Calculated properties

Task: estimate the HSE06 result for KHBr2 in R-3m (-2.4% uniaxial strain along [1-100]).
Answer: theoretical lowest direct band-gap energy E_dir 5.606 eV, E_strain 0.336 meV per atom and uniaxial stress (+ tensile, − compressive) -0.104 GPa

Q: What does r²SCAN give for YZrZn2 in Amm2?
A: The density of states within about 0.2 eV of the Fermi energy is 1.114 states/eV per atom, the Fermi velocity averaged over the Fermi surface is 2.298 10⁵ m/s, the intraband plasma frequency ωp (isotropic average) is 3.215 eV and the direction-averaged ρλ is 13.71 10⁻¹⁶ Ω m².

Q: What does MACE-MPA-0 (machine-learned potential) give for NiIr4 in #71?
A: The bulk elastic modulus is 372 GPa.

Task: estimate the r2SCAN+D3(BJ) result for CuIn2BiSe2 in I-4m2 (remark: doubtful: it includes the strain energy of another functional's geometry).
Answer: formation energy from the elements -0.30 eV atom⁻¹